Simulation summary

Q: What does harmonic transition-state theory on RPBE//rev-vdW-DF2 give for the reaction CH3CH2I* → CH2CH2I* + H* on Mo(110) precovered with 5.3 Br per nm² (1.12 nm² cell) (remark: the layer rearranges into a higher form than its reference, and a lower one may exist; the saddle is mainly another motion than the bond's breaking; further bonds break past the saddle; the reactant is unbound in this method, so this means little)?
A: The lg(k_fwd/s⁻¹) at 200 °C is 6.8, the lg(k_fwd/s⁻¹) at 300 °C is 7.7 and the lg(k_fwd/s⁻¹) at 400 °C is 8.4.

Q: What does harmonic transition-state theory on rev-vdW-DF2 give for the decomposition of surface-bound CH3CH2OH to surface-bound CH3CHOH and H on Ru(0001) with 4.9 coadsorbed C2H5 per nm² (1.02 nm² cell) (remark: this method missed its lab check on clean surfaces' barriers; the layer has a lower arrangement that the search missed; the barrier may be too high, as the path starts above the reactants' lowest state; the search may have missed a lower arrangement of the layer)?
A: The lg(k_fwd/s⁻¹) at 200 °C is 1.9, the lg(k_fwd/s⁻¹) at 300 °C is 3.7, the lg(k_fwd/s⁻¹) at 400 °C is 5.1, the log10(k_rev/s⁻¹) at 300 °C, per site at unit coverages is 6.2 and the log10(sr) at 300 °C, with sr the reactive sticking coefficient without blocking by the layer is -8.3.

Q: What does harmonic transition-state theory on RPBE//rev-vdW-DF2 give for the reaction CH3CH2I* → CH3CHI* + H* on Rh(111) precovered with 1.9 (MeCp) per nm² (1.57 nm² cell) (remark: only an estimate, as no saddle converged; further bonds break past the saddle; the reactant is unbound in this method, so this means little)?
A: The lg(k_fwd/s⁻¹) at 200 °C is 2.4, the lg(k_fwd/s⁻¹) at 300 °C is 4.1 and the lg(k_fwd/s⁻¹) at 400 °C is 5.3.

Q: What does harmonic transition-state theory on optB88-vdW//rev-vdW-DF2 give for (CH3)2NNH2* → N(CH3)2* + NH2* on PF3/Ir(111) (PF3 precoverage = 2.9 nm⁻²) (1.03 nm² cell) (remark: the same calculation in rev-vdW-DF2 missed its lab check on clean surfaces' barriers; may be too fast, as any rise to the separated fragments isn't counted)?
A: The lg(k_fwd/s⁻¹) at 200 °C is 11.6, the lg(k_fwd/s⁻¹) at 300 °C is 11.9 and the lg(k_fwd/s⁻¹) at 400 °C is 12.1.